Computed values

β-silicon nitride (space group P63/m), P-on-Si substitution (P_Si), charge -2, spin 1/2, about C1 symmetry, nucleus: P with 2 N at 1.73 to 1.76 Å, part of the defect and with the most spin / DD-PBE0 on HSE06 geometries (remark: this charge is never the stable one; the isotropic part lacks core polarization) / ³¹P Fermi contact hyperfine constant: 327 MHz / dipolar ³¹P hyperfine coupling T (A∥ = A_iso + 2T): 261 MHz
reaction Pt(CH2CHCH2)2(g) + 2 SiH3Cl(g) → PtSi(s) + 2 CH3CHCH2(g) + SiCl2(g) + 2 H2(g) / ωB97M-V with measured sublimation enthalpies and rev-vdW-DF2's formation energy of the solid (remark: this method missed its lab check) / enthalpy change of the reaction at 298 K: -2.40 eV
amorphous phase of In-Ga-Zn-O with 1:4:1 cation stoichiometry, O atom (of a hydroxyl; neighbours Ga at 1.85 Å (which has 4 O), In at 2.22 Å (6 O); H at 0.969 Å; 0.97 Å from the defect) at interstitial H (charge +1; as a hydroxyl; nearest metals Ga at 2.5 Å, In at 2.7 Å, Ga at 2.8 Å, In at 3.1 Å and Ga at 3.2 Å) / LAK ΔSCF on r2SCAN geometries (remark: a learned potential made the glass; without the cell's charged background, about 0.2 eV higher per unit of positive charge) / ΔBE(O 1s) relative to the O mean in the defect-free film: 1.73 eV
gaseous Rh(NH3), name: amminerhodium / PBE0-D3(BJ)//ωB97X-D3(BJ) (remark: not checked against measurements; more diffuse functions might bind the anion more; the ion is at best metastable; a dipole-bound anion wouldn't show in this basis) / EA_ad: 0.31 eV
a C dangling bond (backed by three Si) near the interface of SiO2 on the polar faces of 4H-SiC (model 4), 0.8 Å into the 4H-SiC from interface 2, the C face, (000-1), of 4H-SiC against SiO2, total charge 0, reaction: C• + H2 → C-H + H / HISS (remark: one path at one site in one model; the reactants have a lower arrangement; the same calculation in HSE06 missed its lab check) / energy of the initial state with respect to the neutral dangling bond plus free H2: 0.86 eV
dissociation of WO2Cl into WO2 and Cl in the gas phase / PBE0-D3(BJ)//ωB97X-D3(BJ) (remark: not checked against measurements) / BDE(0 K): 4.89 eV
cyclo-[C(CH(CH3)2)CHCH2C(CH3)CHCH] on Ru(0001) / r2SCAN+rVV10//rev-vdW-DF2 (remark: the same calculation in rev-vdW-DF2 missed its lab check) / ΔEf [CH4(g)/H2(g) reference]: 6.65 eV
amorphous InGaZnO4 (cooled at 3 K/ps), O atom (bonded to 1 Ga and 3 Zn; 3.75 Å from the defect) at an O vacancy (charge +2; the missing O was bonded to 1 In, 1 Ga and 2 Zn; nearest metals Zn at 2.1 Å, In at 2.2 Å, Zn at 2.3 Å, Ga at 2.6 Å and Ga at 3.6 Å) / DFT (r2SCAN) (remark: such values missed their lab check; a learned potential made the glass; includes a lasting rearrangement of the glass) / oxygen-17 quadrupolar coupling C_Q: 2.04 MHz / EFG tensor asymmetry: 0.73
quartz (silicon dioxide) (space group P3221), H interstitial defect paired with a Si-site vacancy (H_i–V_Si), charge -3, atom: O with 1 Si at 1.54 Å, 1.7 Å from the defect / r2SCAN ΔSCF (remark: such values missed their lab check; an unsure alignment) / O 1s binding energy shift with respect to the pristine bulk: -5.90 eV / initial-state term of ΔEB(O 1s) (defective minus perfect crystal): -5.32 eV
tetragonal BTO (space group P4mm), Zn-on-Ba substitution (Zn_Ba) / DFT (r2SCAN) (remark: the perfect host is probably unstable at 0 K) / shortest Zn–O separation, defect charge +1: 1.92 angstrom / distance of the Zn atom from the lattice site, charge +1: 1.33 angstrom / shortest Zn–O separation, defect charge 0: 2.03 angstrom / distance of the Zn atom from the lattice site, charge 0: 1.13 angstrom
CH3NC(CH2)N(ads) → CH2NC(CH2)N(ads) + H(ads) on Si-terminated NiSi2(111) / optB88-vdW//rev-vdW-DF2 (remark: the same calculation in rev-vdW-DF2 missed its lab check) / activation energy from the adsorbed reactant: 1.23 eV
reaction RuH(PF3)2(g) + e⁻ → Ru(PF3)2(g) + H⁻(g) / ωB97M-V//ωB97X-D3(BJ) (remark: not checked against measurements; a ground state's spin is unsure) / thermochemical threshold Eth(0 K): 2.02 eV
wurtzite GaN co-doped with Ca (8.33% of cation sites) and Hf (8.33% of cation sites), (0001) thin film under -2% biaxial strain, one quasirandom Ga40Ca4Hf4N48 supercell / DFT (LDA) (remark: not checked against measurements) / squared thickness-mode coupling factor k_t²: 1.6 %
Cl/Si(100)-(2×1) with Cl-Si-Si-Cl dimers, etch step (*O)2(*SiCl)SiCl + HCl(g) → (*O)(*SiCl)SiCl2 + *OH (HCl breaking the Si-O back bond; O inserted in two of its back bonds), cell area 1.18 nm² / HSE06-D3(BJ)//r2SCAN+rVV10 with a ωB97M-V cluster correction (remark: r2SCAN+rVV10 missed its lab check on barriers) / E_act (adsorbed reactants → TS): 1.65 eV / energy of the transition state with respect to the infinitely separated reactants: 1.50 eV / reverse activation energy: 1.14 eV / overall activation barrier ΔE‡ (largest uphill difference between any state and a subsequent one): 1.65 eV
wurtzite AlN with Mg on 16.7% of the cation sites and Si on 16.7% of the cation sites, (0001) film at -3% biaxial strain, one quasi-random Al32Mg8Si8N48 cell / DFT (r2SCAN) (remark: not checked against measurements) / clamped static relative permittivity perpendicular to the c axis: 7.64 / ε33^S (static): 8.98
Sr + Hg system (two neutral atoms in free space), lowest state identified, spin-unrestricted SCF / scalar-relativistic ωB97M-V (remark: unlike r2SCAN's) / number of spin-up minus spin-down electrons with the atoms 2.4 Å apart: 0.00
polar orthorhombic (Pca21) Hf0.5Zr0.5O2 with Bi on 12.5% of the cation sites and compensating vacancies on 3.12% of the O sites, stress-free, one quasi-random Hf14Zr14Bi4O62 cell, uniform polarization reversal through the tetragonal structure / r2SCAN+rVV10 (remark: not checked against measurements) / polarisation switching barrier: 54.0 meV per formula unit / ΔE between final and initial polarization states, E_final − E_initial, with dopants kept on their original sites: 32.8 meV per formula unit / ferroelectric polarization Ps along c, half of the total reversal 2P_s: 40.3 μC/cm2
rutile TiO2 supercell (16 formula units) containing 1 oxygen vacancy and 2 Al substituting for Ti, most stable configuration found, (110)-oriented film coherently strained on IrO2, Cm symmetry, ideal rutile axes with a ≤ b / DFT (LDA) (remark: not checked against measurements; the rutile cell can't hold a distortion that may lower it; for one orientation of the dopants; undoped rutile TiO2 comes out much too soft; includes local shifts around the defects) / mean polar off-centring of titanium along the a axis: 0.044 angstrom / average Ti polar off-centering along b: 0.044 angstrom / average polar displacement of Ti along c: 0.150 angstrom
a-C:H with 36 at.% H (modeled as C96H54), one CO2 molecule, transition state at a single cell's bottleneck: centre to nearest atom of the empty glass 1.79 Å, shortest guest–glass separation O···H 1.90 Å / r2SCAN+rVV10 (remark: the glass is a bond-switching model; for the intact gas, which may also react with the glass) / highest harmonic frequency of the guest (host atoms fixed): 2400 cm-1 / harmonic vibrational frequency of the guest's 2nd highest mode with the glass atoms frozen: 1350 cm-1 / guest harm. vib. freq. (3rd highest, glass fixed): 600 cm-1 / 4th highest harmonic vibrational wavenumber of the guest in the rigid glass: 570 cm-1 / 5th highest harmonic vibrational wavenumber of the guest in the rigid glass: 340 cm-1 / 6th highest harmonic vibrational wavenumber of the guest in the rigid glass: 200 cm-1
Bi_ad on free-standing ML GaSe / r2SCAN+rVV10 + SOC (remark: such values missed their lab check) / acceptor ionization energy (0/-): 2.81 eV / transition level ε(0/-) measured down from the CBM: -0.24 eV / vacuum-aligned ε(0/-1): -3.25 eV
interstitial Mg in amorphous TaN, atom relaxed after insertion at the largest voids, unweighted mean over sites / DFT (r2SCAN) (remark: not checked against measurements; a learned potential made the glass; the glass settled further at some sites) / solution energy with respect to elemental bulk Mg: 0.30 eV
[VO(OH)(H2O)4]⁺ = [VO(OH)2(H2O)2] + H2O + H⁺ (aqueous) / ωB97M-V/SMD//B3LYP-D4 with no outer waters and a literature proton hydration energy (remark: this method missed its lab check; the method's mean absolute error on like measurements is 4.1 log units) / pKa (25 °C): 0.5 / standard reaction free energy ΔG° at 25 °C: 2.9 kJ mol⁻¹
polar Pca2₁ phase of HfO2 with 3.12 cat.% Ba and compensating vacancies on 1.56% of O sites, (001) thin film under +3% biaxial strain, one quasirandom Hf31BaO63 supercell / r2SCAN+rVV10 / effective coordination number of barium: 7.0 / mean bond length of barium atoms: 2.624 angstrom / effective coordination number of hafnium: 6.3 / mean bond length of hafnium atoms: 2.135 angstrom / effective coordination number of oxygen: 3.2 / mean bond length of oxygen atoms: 2.137 angstrom
free-standing HfO2 slab (parent phase: polar orthorhombic Pca21, orientation: (010), cation layers: 4), P ∥ c, 2 H2O(ads) per face, 26 Å² cell / LDA on r2SCAN+rVV10 geometries (remark: not checked against measurements) / formation energy relative to monoclinic P21/c bulk and gas-phase H2O at 0 K: -156.0 meV per cation / energy of the uncleaved crystal above the bulk monoclinic phase (space group P21/c): 48.6 meV per cation
reaction Al(CH3CH(CH2)CH3)3Cl* + CoCl* → Al(CH3CH(CH2)CH3)2Cl* + Co(CH3CH(CH2)CH3)Cl* on Al/Co-terminated CoAl(110) / harmonic transition-state theory on r2SCAN+rVV10//rev-vdW-DF2 (remark: the same calculation in rev-vdW-DF2 missed its lab check on barriers; the energy of spin polarization is rev-vdW-DF2's; the program warned about an electronic state; may be too high, as its change with spin is borrowed; the slab's lower magnetic state isn't used; further bonds break past the saddle) / log10 of the forward rate constant in s⁻¹ at 200 °C, per site at unit coverages: 2.7 / log10 of the forward rate constant in s⁻¹ at 300 °C, per site at unit coverages: 4.4 / log10 of the forward rate constant in s⁻¹ at 400 °C, per site at unit coverages: 5.7 / 300 °C reverse rate constant per site at unit coverages, log10(k/s⁻¹): -3.5
amorphous In-Ga-Zn oxide (In:Ga:Zn = 3:2:1), Ga atom (bonded to 5 O at 1.84 to 2.11 Å), defect-free, quenched sample 1 / r2SCAN with semicore states (remark: such values missed their lab check; a learned potential made the glass) / ⁷¹Ga quadrupolar coupling constant C_Q: 22.4 MHz
clean NiAl(110) slab, O atom (in OH; bonded to H, and to 2 Al and Ni of the surface; one of 2 alike) of reacted H2O2 (split into 2 × OH (on Al and Ni)), adsorption density 1.08 nm⁻² / RPBE ΔSCF on r2SCAN+rVV10 geometries (remark: not checked against measurements; other products may be lower) / O 1s core-level shift (CLS) referenced to gas-phase H2O2 (O bonded to H and O) after addition of the adsorbate-free substrate's work function: -3.67 eV
gaseous CoI(CO)⁺, quartet, cation of: carbonyliodocobalt / ωB97X-D3(BJ) (remark: a ground state's spin is unsure) / q_Hirshfeld(Co): 0.49 e / q_Hirshfeld(I): 0.22 e / sum of Hirshfeld atomic charges over the CO ligand: 0.29 e / Co Hirshfeld spin population: 2.40 / I Hirshfeld spin population: 0.58 / Hirshfeld spin on the bound CO: 0.02
(La, Sc) co-doped Ruddlesden-Popper Sr2TiO4 (2 La on Sr sites and 2 Sc on Ti sites per 4 formula units), lowest arrangement found, stress-free, space group Pc, the ideal Ruddlesden-Popper cell's axes a ≤ b / DFT (LDA) (remark: not checked against measurements) / lattice parameter a: 3.927 angstrom / length of lattice vector b: 3.927 angstrom / c-axis length: 12.313 angstrom / volume per formula unit: 94.93 Å³ / average cation–anion–cation bond angle between linked octahedra: 171.0 ° / maximum deviation from 90° of the angles between lattice vectors: 0.5 °
a-In-Zn-O (cation ratio In:Zn = 1:1), O atom (bonded to 1 In and 2 Zn; to 2 In and 2 Zn without the defect; 3.45 Å from the defect) at an O vacancy (charge +2; the missing O was bonded to 4 In; nearest metals In at 2.3 Å, In at 2.3 Å, In at 2.3 Å, In at 2.5 Å and In at 3.3 Å) / DFT (r2SCAN) (remark: such values missed their lab check; a learned potential made the glass; the structure isn't a minimum in HSE06; includes a lasting rearrangement of the glass) / oxygen-17 quadrupolar coupling C_Q: 4.00 MHz / EFG tensor asymmetry: 0.77
rock salt Ga0.75Sc0.25N with Y on 8.33% of the cation sites, stress-free, one quasi-random Ga32Sc12Y4N48 cell / DFT-PBEsol (remark: not checked against measurements) / lattice parameter a: 4.361 angstrom
He + Ru system (two neutral atoms in free space), lowest state found, referenced to the free atoms / scalar-relativistic PBE0 (remark: not checked against measurements) / pair interaction energy at an interatomic distance of 0.07 Å: 10362.6 eV / pair interaction energy at an interatomic distance of 0.1 Å: 6034.4 eV / pair interaction energy at an interatomic distance of 0.125 Å: 4167.6 eV / pair interaction energy at an interatomic distance of 0.15 Å: 3018.4 eV / pair interaction energy at an interatomic distance of 0.2 Å: 1766.1 eV / pair interaction energy at an interatomic distance of 0.25 Å: 1147.7 eV